Calculated properties

Formula & Case & Theory & Remark & Barrier to permeation (highest point of the easiest path through the glass, relative to the free gas) [eV] & Barrier to diffusion (highest point of the easiest path through the glass, relative to the lowest site) [eV] \\
\hline
hydrogenated a-Si containing 10 atomic percent hydrogen (represented by H$_{12}$Si$_{108}$) & one H2O molecule, bottleneck in one glass model, ring made of 10 silicon atoms, centred 1.96 Å from the nearest unperturbed host atom, closest guest–host contact O–Si at 1.94 Å & r2SCAN on r2SCAN+rVV10 geometries & not checked against measurements; a learned potential made the glass; bonds of the glass change; for the intact gas, which may also react with the glass; the gas is partly an ion, which semilocal DFT favours; a lower path may be missing & 2.83 & 3.13 \\